| crystal | symmetry | functional | magnetic moment per atom [μB per atom] |
|---|---|---|---|
| monoclinic Cu2InS3 | Cc, no. 9 | r2SCAN | 0.0 |
| cubic Li3AlN2 | Ia-3, no. 206 | r2SCAN+rVV10 | 0.0 |